Calculated properties

r2SCAN+SOC run on ordered In0.5Ga0.5Sb (Pmn2_1) (remark: doubtful: the gap is so narrow that the bands may be crossed or inverted) finished: calculated bandgap energy = 0.0 eV; vs observed: In0.5Ga0.5Sb (alloy, F-43m): band gap = 0.43 eV